Computed values

Crystal, Symmetry, System, Functional, "Distance from the Pt atom to its nearest neighbour, N (charge -2) [Å]", Displacement of the Pt atom from the lattice site (charge -2) [Å], "Distance from the Pt atom to its nearest neighbour, N (charge -3) [Å]", Displacement of the Pt atom from the lattice site (charge -3) [Å]
Al7BN8, Cm, "Pt on B's site, an ordered alloy", r2SCAN, 2.16, 0.46, 2.16, 0.62